| compound | symmetry | case | method | remark | surface energy [J/m2] |
|---|---|---|---|---|---|
| LaIrSn3 | I4mm | (100) surface, 9.5 Å film | PBEsol | - | 0.9 |
| rhombohedral O₂Zr₃(101̄1) | #167 | t_film = 6.9 Å | MS-PBEl | doubtful: it includes the strain energy of another functional's geometry | 1.6 |
| trigonal AlF₆LiRb₂(112̄0) | #164 | t_film = 11.7 Å | PBEsol | - | 0.3 |
| cubic GdMg₃(110) | #225 | t_film = 7.7 Å | MACE-MPA-0 (machine-learned potential) | not the ground state | 0.8 |
| orthorhombic AuGa₅Ti₆(001) | #71 | t_film = 11.8 Å | PBEsol | - | 1.7 |
| Hf4FeSi | P4/mcc | (101) surface, 6.1 Å film | HSE06 | doubtful: it includes the strain energy of another functional's geometry | 2.1 |
| tetragonal Ag₄AlAu₅(110) | #123 | t_film = 6.2 Å | r2SCAN | - | 1.0 |
| Ru2RhAl3 | P-3m1 | (10-10) surface, 10.9 Å film | mBEEF | doubtful: it includes the strain energy of another functional's geometry | 2.9 |